Crystal & Theory & Remark & Result \\
\hline
the (31-41) twin boundary in hcp Os & PBEsol & the same calculation in r2SCAN missed its lab check & GBE (grain boundary energy) 2.624 J m⁻² \\
asymmetric 43.1° grain boundary (3 -15 5)/(13 -9 3) (Σ37) in fcc Ir & RPBE & not checked against measurements & grain boundary energy (γ$_{gb}$) 1.72 J m⁻² \\
the Σ35 (513)[11-2] symmetric tilt grain boundary in fcc Al & RPBE & the same calculation in r2SCAN missed its lab check & GBE (grain boundary energy) 0.429 J m⁻² \\
asymmetric 33.6° grain boundary (-2 -13 5)/(-3 -3 2) (Σ33) in CsCl-type OsAl & RPBE & not checked against measurements & grain boundary energy (γ$_{gb}$) 1.4 J m⁻² \\
Σ65 (970)[001] symmetric tilt grain boundary in bcc Ta & RPBE & the same calculation in r2SCAN missed its lab check; may depend on the cell's size & GBE (grain boundary energy) 0.890 J m⁻² \\
Σ35 (513)[11-2] symmetric tilt grain boundary in rock-salt HfN & PBEsol & not checked against measurements & GBE (grain boundary energy) 2.244 J m⁻² \\
the Σ3 (110) twist grain boundary in bcc Mo & PBEsol & the same calculation in r2SCAN missed its lab check & GBE (grain boundary energy) 0.621 J m⁻² \\
the Σ59 (553)[1-10] symmetric tilt grain boundary in rock-salt ZrN & r2SCAN & not checked against measurements & grain boundary energy (γ$_{gb}$) 2.189 J m⁻²; area-normalised excess volume 0.68 Å \\
Σ13 (320)[001] symmetric tilt grain boundary in CsCl-type RuAl & r2SCAN & not checked against measurements; may depend on the cell's size & grain boundary energy (γ$_{gb}$) 1.554 J m⁻²; area-normalised excess volume 0.25 Å \\
Σ7 (321)[-111] symmetric tilt grain boundary in fcc Cu & r2SCAN & this method missed its lab check & grain boundary energy (γ$_{gb}$) 0.951 J m⁻²; area-normalised excess volume 0.25 Å \\
(20$\bar{2}$1) TB in TaN (WC structure) & r2SCAN & not checked against measurements; a lower structure may exist & grain boundary energy (γ$_{gb}$) 2.651 J m⁻²; area-normalised excess volume 0.70 Å \\
hcp Zr twin boundary with twin plane (31$\bar{4}$4) & r2SCAN & this method missed its lab check; a lower structure may exist; may depend on the cell's size & grain boundary energy (γ$_{gb}$) 0.689 J m⁻²; area-normalised excess volume 0.05 Å \\
(41$\bar{5}$1) boundary between twin-related grains of WC in the WC crystal structure & PBEsol & not checked against measurements & GBE (grain boundary energy) 3.956 J m⁻² \\
the Σ43 (761)[-111] symmetric tilt grain boundary in fcc Rh & PBEsol & the same calculation in r2SCAN missed its lab check; a lower structure may exist; may depend on the cell's size & GBE (grain boundary energy) 1.468 J m⁻² \\
asymmetric 60° grain boundary (3 1 -12)/(0 0 1) in D023 Al3Zr & r2SCAN & not checked against measurements & grain boundary energy (γ$_{gb}$) 1.13 J m⁻² \\
the asymmetric 61.9° grain boundary (1 -5 5)/(-7 -1 1) (Σ17) in fcc Au & RPBE & not checked against measurements & grain boundary energy (γ$_{gb}$) 0.23 J m⁻² \\
(33$\bar{6}$1) symmetric tilt boundary about the [1$\bar{1}$00] axis in hexagonal close-packed Ru & RPBE & the same calculation in r2SCAN missed its lab check; may depend on the cell's size & GBE (grain boundary energy) 1.532 J m⁻² \\
Σ9 (114)[1-10] symmetric tilt grain boundary in bcc Fe & RPBE & the same calculation in r2SCAN missed its lab check & GBE (grain boundary energy) 1.428 J m⁻² \\
the Σ11 (332)[1-10] symmetric tilt grain boundary in CsCl-type RhAl & RPBE & not checked against measurements & GBE (grain boundary energy) 1.316 J m⁻² \\
(41$\bar{5}$3) TB in WC-type MoP & PBEsol & not checked against measurements & GBE (grain boundary energy) 1.958 J m⁻² \\
the (31-44) twin boundary in hcp Hf & RPBE & the same calculation in r2SCAN missed its lab check; may depend on the cell's size & GBE (grain boundary energy) 0.917 J m⁻² \\
Σ7 (111) twist grain boundary in diamond-cubic Si & HSE06 & not checked against measurements; may depend on the cell's size & GBE (grain boundary energy) 0.584 J m⁻² \\
(221) TB in monoclinic HfO$_2$ & r2SCAN & not checked against measurements & GBE (grain boundary energy) 1.711 J m⁻²; excess volume normalized by grain boundary area 0.28 Å \\
Σ25 (534)[11-2] symmetric tilt grain boundary in CsCl-type IrAl & r2SCAN & not checked against measurements & grain boundary energy (γ$_{gb}$) 1.618 J m⁻²; area-normalised excess volume 0.43 Å \\